First-principles data

HSE06 predicts that Pd3Pt3Ag2 [#10] has a mean density of states in a window of roughly ±0.4 eV centred on EF of 0.698 states/eV per atom, a frequency of the highest optical mode at Γ in the computed cell of 218.0 cm⁻¹ and a mixing energy relative to Pt3Ag and Pd3Ag in the R-3m structure of -13.94 meV/atom. rVV10 predicts that TiSn3Se8 [P2/m] (+3.6% uniaxial strain along [100]) has a mean density of states in a window of roughly ±0.4 eV centred on EF of 0.376 states/eV per atom, a strain energy of 7.747 meV/atom and a σ (uniaxial, tension positive) of 2.607 GPa.